According to ωB97M-V//ωB97X-D3(BJ), gaseous HfI2 (name: hafnium diiodide) (remark: spin-contaminated) has a ground-state spin multiplicity of 1. At the ωB97M-V//PBE0-D3(BJ) level, gaseous RhCl(cod) (cod: 1,5-cyclooctadiene) shows a ground-state spin multiplicity of 1. According to ωB97M-V//ωB97X-D3(BJ), gaseous TiOBr⁺ (cation of: bromooxotitanium) has a ground-state spin multiplicity of 1. According to ωB97M-V//PBE0-D3(BJ), gaseous Rh(CH2CHCH2)(CO)2 has a ground-state spin multiplicity of 1. At the ωB97M-V//ωB97X-D3(BJ) level, gaseous TeOF⁻ (anion of: fluorooxotellurium) shows a ground-state spin multiplicity of 1. According to ωB97M-V//ωB97X-D3(BJ), gaseous ReH4⁻ (anion of: rhenium tetrahydride) has a ground-state spin multiplicity of 5. According to ωB97M-V//ωB97X-D3(BJ), gaseous Ir(NH2)2⁻ (anion of: diamidoiridium) has a ground-state spin multiplicity of 1. At the ωB97M-V//ωB97X-D3(BJ) level, gaseous NiH(dmap)⁻ (anion of: (1-dimethylamino-2-propoxo)hydridonickel) shows a ground-state spin multiplicity of 2. At the ωB97M-V//ωB97X-D3(BJ) level, gaseous Rh(Me-amd)2⁺ (cation of: bis(N,N'-dimethylacetamidinato)rhodium) (remark: a ground state's spin is unsure; spin-contaminated) shows a ground-state spin multiplicity of 1. At the ωB97M-V//ωB97X-D3(BJ) level, gaseous CoOCl2⁻ (anion of: dichlorooxocobalt) shows a ground-state spin multiplicity of 5. According to ωB97M-V//PBE0-D3(BJ), gaseous Rh(allyl)(cod) (cod: 1,5-cyclooctadiene) has a ground-state spin multiplicity of 1. According to ωB97M-V//ωB97X-D3(BJ), gaseous RuO(OH)⁻ (anion of: hydroxooxoruthenium) (remark: a ground state's spin is unsure) has a ground-state spin multiplicity of 1.